DFT results

[DFT (r2SCAN)] diamond cubic silicon, complex formed by substitutional Pt and an interstitial H atom, charge state 0, Cs symmetry: bond length H-Pt (at the defect, 64-site cell, one k-point) = 1.615 Å, net spin moment = 1 μB